| formula | theory | d_min(Ta_ads-Ta_surf) [angstrom] | minimum adsorbate–surface Ta–Al distance [angstrom] | minimum adsorbate–surface Cl–Al distance [angstrom] | Ta–C bond length in the adsorbate [angstrom] | C–C bond length in the adsorbate [angstrom] | longest Ta-Cl bond length in the adsorbate [angstrom] |
|---|---|---|---|---|---|---|---|
| Ta(C2H5)Cl4 adsorbed on Al-terminated Al3Ta(110) | rev-vdW-DF2 | 3.01 | 3.10 | 2.32 | 2.31 | 1.52 | 2.52 |